We ran r²SCAN on a Ga atom (neighbours O at 1.81, 1.83, 1.86 and 1.88 Å; nearest metal In at 2.91 Å) in a-InGaZnO₄ (cooling rate 3 K/ps) (quenched structure 2, no defects) (remark: not checked against measurements; a learned potential made the glass) and found that its ΔE_B(Ga 1s, initial state) with respect to the pristine-film Ga average is -0.22 eV.